{"formula": "gaseous Co(CO)2(NO)(PMe3)⁺", "case": "doublet, cation of: dicarbonyl(nitrosyl)(trimethylphosphine)cobalt", "xc": "ωB97X-D3(BJ)", "Hirshfeld group spin population of the nitrosyl fragment": -0.63, "Hirshfeld spin population on the PMe3 ligand": 0.02}